hydroxylated α-cristobalite SiO2(101) (single silanols, 4.9 OH/nm²), band of the Si-O stretch of OH bonded to Si (one mode per cell) at the reacting site before the step O-HfCl(OH)2* + H2O → O-Hf(OH)3* + HCl (earlier: HfCl4 binds at O-H and loses Cl as HCl, then H2O replaces the grafted group's Cl with OH, releasing HCl (twice)), 1.6 nm² cell
functional: r²SCAN+rVV10
remark: such values missed their lab check in r2SCAN+rVV10
harmonic frequency: 958 cm-1
harmonic vibrational frequency upon H-to-D isotopic substitution: 958 cm-1